We ran SevenNet-0 (machine-learned potential) on MgZnNF (#187) and found that its lowest zone-center optical phonon frequency (negative if imaginary) is 64.51 cm-1.

We ran DFT (PBE) on YbMg2Bi2 (#164) (biaxially strained by -2.4% in the (0001) plane) and found that its lowest zone-center optical phonon frequency (negative if imaginary) is 58.18 cm-1.

We ran EAM (force field) on Pd2PtNi5 (#65) and found that its lowest zone-center optical phonon frequency (negative if imaginary) is 77.33 cm-1.

We ran DFT (PBE) on Mg4SiGe (#166) (biaxially strained by -0.8% in the (0001) plane) and found that its lowest zone-center optical phonon frequency (negative if imaginary) is 100.3 cm-1.

We ran DFT (r2SCAN) on nickel monosilicide (#59) (uniaxial strain ε = +2.4% along [010]) and found that its lowest zone-center optical phonon frequency (negative if imaginary) is 178.9 cm-1.

When rhombohedral GeSe (R3m) is calculated with r²SCAN+rVV10, the lowest zone-center optical phonon frequency (negative if imaginary) is 106.0 cm-1.

We ran DFT (PBEsol) on a two-dimensional structure of thallium gallium disulfide and found that its lowest zone-center optical phonon frequency (negative if imaginary) is 46.64 cm-1.

We ran r²SCAN+D4 on demicheleite-(I) (bismuth sulfoiodide) (#62) and found that its lowest zone-center optical phonon frequency (negative if imaginary) is 25.23 cm-1, its average high-frequency dielectric constant is 8.366 and its orientationally averaged refractive index in the long-wavelength limit is 2.892.

When HfZr (#187) (biaxially strained by +2% in the (0001) plane) is calculated with DFT (PBE), the lowest zone-center optical phonon frequency (negative if imaginary) is 83.11 cm-1.

We ran DFT (PBE) on Be3MgS2Te2 (#160) and found that its lowest zone-center optical phonon frequency (negative if imaginary) is 56.49 cm-1 and its average high-frequency dielectric constant is 6.009.

When ScZn2 (P6/mmm) (at 3 GPa) is calculated with DFT (r2SCAN), the lowest zone-center optical phonon frequency (negative if imaginary) is 122.1 cm-1.

We ran PBE+D3(BJ) on a two-dimensional structure of boron antimonide and found that its lowest zone-center optical phonon frequency (negative if imaginary) is 99.52 cm-1.